DFT results

With WC, we obtain for C1 Ge1 Si2 in P3m1 (under uniaxial strain of -3.6% in the [0001] direction) an average DOS within approximately ±0.2 eV of the Fermi level of 0.195 states/eV per atom and an average Fermi velocity of 4.499 10⁵ m/s.
With PBEsol, we obtain for L12 Pd$_3$Au (under biaxial strain of +1% in the (110) plane) an average DOS within approximately ±0.2 eV of the Fermi level of 1.282 states/eV per atom, a ΔE vs. the undeformed cell of 2.638 meV per atom and an average in-plane normal stress (+ tensile, − compressive) of 2.727 GPa.
Calculations on LaYPt4Si4 in Cmmm (+1% uniaxial strain along [100], other dimensions held) with optB88-vdW yield an average DOS within approximately ±0.2 eV of the Fermi level of 0.362 states/eV per atom.
Calculations on zirconium molybdenum niobium nitride (ZrMo$_2$NbN$_4$) in Cmmm with PBEsol yield an average DOS within approximately ±0.2 eV of the Fermi level of 0.592 states/eV per atom.
With PBE+D3(BJ), we obtain for Au1 Cl1 In1 N1 in R3m (remark: doubtful) an average DOS within approximately ±0.2 eV of the Fermi level of 0.125 states/eV per atom.
Calculations on PdNi$_3$ intermetallic in Cmmm (under uniaxial strain of -0.5% in the [001] direction) with PBE yield an average DOS within approximately ±0.2 eV of the Fermi level of 1.674 states/eV per atom, a spin polarization P close to the Fermi level of -80.08 %, a maximum local spin moment of 0.749 μB, a ΔE vs. the undeformed cell of 0.225 meV per atom and a σ$_{uniaxial}$ (tensile > 0) of -1.055 GPa.
Calculations on Ag3Pd3Sn2 in P-6m2 with PBEsol yield an average DOS within approximately ±0.2 eV of the Fermi level of 0.432 states/eV per atom.
With PBE, we obtain for L12 AuAg$_3$ an average DOS within approximately ±0.2 eV of the Fermi level of 0.260 states/eV per atom, a VRH shear modulus G of 31.77 GPa, an aggregate Young's modulus Y (VRH) of 86.72 GPa, an elastic tensor component C$_{11}$ of 126.8 GPa, an elastic tensor component C$_{12}$ of 96.87 GPa and an elastic tensor component C$_{44}$ of 52.24 GPa.
Calculations on delta-TaN in Fm-3m with PBEsol (remark: doubtful) yield an average DOS within approximately ±0.2 eV of the Fermi level of 0.366 states/eV per atom.
With PBEsol, we obtain for GdAuIn intermetallic in P$\bar{6}$2m (shear strain of +4.5% between the [11$\bar{2}$0] and [0001] directions) (remark: doubtful) an average DOS within approximately ±0.2 eV of the Fermi level of 0.508 states/eV per atom and a spin polarization P close to the Fermi level of -24.30 %.
With WC, we obtain for rutile WO$_2$ in P4$_2$/mnm an average DOS within approximately ±0.2 eV of the Fermi level of 0.253 states/eV per atom.
With r2SCAN, we obtain for Mg2Co3Ni3C2 in P-4m2 an average DOS within approximately ±0.2 eV of the Fermi level of 0.553 states/eV per atom.